Calculated properties

NiAl in R3̄m, No. 166 by DFT (PBE) → lattice constant a 2.731 Å, lattice constant c 11.71 Å, density 5.642 g/cm³, mean distance to the nearest neighbour 2.509 Å, shortest distance between two atoms 2.509 Å; vs measured: NiAl (Pm-3m): density = 5.9 g/cm³ (298 K)